Calculated properties

[DFT (r2SCAN)] Mn3Ni2N (space group P4_132, cubic): ΔHf = -0.30 eV atom⁻¹
[DFT (r2SCAN)] WIr3Si4 (space group Pm): ΔHf = -0.49 eV atom⁻¹
[DFT (r2SCAN)] Ga4Ge3 (space group C2/c, monoclinic): ΔHf = 0.04 eV atom⁻¹
[DFT (r2SCAN)] LiZn2ScS4 (space group R3m, rhombohedral): ΔHf = -1.44 eV atom⁻¹